Calculated properties

- HfWO₄ (Pc), +2.25% shear strain between [001] and [010]: DFT-PBEsol energy relative to the unstrained cell 2.211 meV/atom, shear stress 2.915 GPa
- Mg₃Zn₂O₅ (R-3m): rigid-ion Morse (force field) volume 9.3 Å³ per atom
- SnBi₂Se₄ (I-4m2): PET-OMat-S (machine-learned potential) volume 30.0 Å³ per atom
- HfTiC₂ (P-6m2): DFT-PBE volume 11.3 Å³ per atom
- MoBr₃ (P6₃/mcm), -0.8% biaxial strain in the (10-10) plane: PBE+D3(BJ) density of states within about 0.2 eV of the Fermi level 0.138 states/eV per atom, spin polarisation near the Fermi level 28.10 %, largest spin moment on one atom 1.757 μB, energy relative to the unstrained cell 0.830 meV/atom, mean in-plane stress, positive in tension -0.503 GPa
- WZrGe2Si2 (Amm2): PET-OMAD-S (machine-learned potential) shear modulus (Hill average) 94.23 GPa, Young's modulus (Hill average) 235.2 GPa, Poisson's ratio (Hill average) 0.248, longitudinal speed of sound in a polycrystal 5.733 km/s, transverse speed of sound in a polycrystal 3.318 km/s, elastic Debye temperature 440.6 K
- Si₄GeSn₃ (R3m), -0.8% biaxial strain in the (0001) plane: GFN1-xTB (tight binding) energy relative to the unstrained cell 1.001 meV/atom, mean in-plane stress, positive in tension -0.746 GPa
- Li₂NiZrO₄ (C2/m), -2.4% uniaxial strain along [010]: DFT-PBE hole mass (harmonic mean over directions) 1.422 m_e, largest spin moment on one atom 1.513 μB, energy relative to the unstrained cell 4.986 meV/atom, uniaxial stress, positive in tension -6.418 GPa